DFT results

rev-vdW-DF2//r2SCAN+rVV10 predicts that HfI4 adsorbed on a full inhibitor layer of 3-hexyne (bound by hexyne → C6H9* + ½ H2; 2.7 per nm²), less one molecule per cell, on pristine Cu(111) (supercell area of 1.48 nm²) (remark: not checked against measurements; the inhibitors move aside, over an unknown barrier) has a molecular adsorption energy (negative if bound) of -2.18 eV.